Computed values

RhCuAuZn [Pmmm] / r²SCAN / mean Bader basin volume (Rh): 16.1 Å³ / mean Bader basin volume (Cu): 11.0 Å³ / mean Bader basin volume (Au): 18.0 Å³ / mean Bader basin volume (Zn): 10.7 Å³
Tl3MnSc3S8 [R-3m] / r²SCAN / mean Bader basin volume (Tl): 29.3 Å³ / mean Bader basin volume (Mn): 9.6 Å³ / mean Bader basin volume (Sc): 10.1 Å³ / mean Bader basin volume (S): 27.7 Å³
Pt5RhTi2 [Pbam] / r²SCAN / mean Bader basin volume (Ti): 8.8 Å³ / mean Bader basin volume (Rh): 15.0 Å³ / mean Bader basin volume (Pt): 17.2 Å³
NbNdBa2O6 [C2/m] / r²SCAN / mean Bader basin volume (Ba): 23.5 Å³ / mean Bader basin volume (Nd): 16.0 Å³ / mean Bader basin volume (Nb): 8.9 Å³ / mean Bader basin volume (O): 14.5 Å³